Simulation summary

Cu2Cd0.917Mg0.083SiSe4 [Pmn21, orthorhombic], random solid solution / DFT (r2SCAN) / volume per atom 22.4 Å^3/atom
Ga8SbAs7 [F-43m, cubic], hydrogen in an interstitial position, at the defect's most favorable μ limit / r2SCAN with HSE06 band edges / formation energy for E_F in the middle of the band gap 2.00 eV
Mg4TeSe3 [R3m], Mn on Mg's site, site 3a at 0 0 0 / r2SCAN+rVV10 with HSE06 band edges / trap level E_t − E_v (+1/0) 0.14 eV / trap depth E_c − E_t (+1/0) 2.32 eV
cuprite Cu2O [Pn-3m, cubic], nickel interstitial migration, q = +1, unpaired electrons: 1 / DFT (r2SCAN) / barrier to long-range migration in three dimensions 0.57 eV
hafnon (HfSiO4), silicon on the hafnium site complexed with an aluminum-on-silicon substitution / PBE0 (remark: Al_Si–Si_Hf can rearrange into a lower defect) / trap level E_t − E_v (0/-1) 1.38 eV / trap level E_t − E_v (-1/-2) 5.99 eV / trap level E_t − E_v (-2/-3) 6.34 eV
intermetallic Y2Pt2In [P4/mbm, tetragonal], (100) facet, half a plane of In termination above Pt / DFT (r2SCAN) / mean in-plane tensile surface stress 0.7 N/m
BaV4O9 [P2/c], neutral Ba vacancy, Ba-rich / r2SCAN+U / formation enthalpy 7.86 eV
CaAl2As2O7 [R32, rhombohedral], (10-11) facet, half a plane of Ca termination above O, from the bulk band edges / hybrid DFT (HSE06) / ionization energy 6.32 eV